First-principles data

Ga1 In2 Ti5 (space group I4/mmm) | r²SCAN (remark: metallic, and in good metals electrons carry most of the heat) | ratio of bulk to shear moduli (K/G): 1.86 | longitudinal sound velocity v_L: 5.39 km s⁻¹ | transverse speed of sound: 3.02 km s⁻¹ | Debye sound velocity v_D: 3.36 km s⁻¹ | Debye temperature T_D: 383 K | κ_ph,min: 0.93 W m-1 K-1
Pd4 Y3 (space group R-3) | r²SCAN | L* (CIELAB colour): 74 | a* coordinate in CIELAB color space: 6 | b*: 5 | colour coordinate C* (CIELAB): 8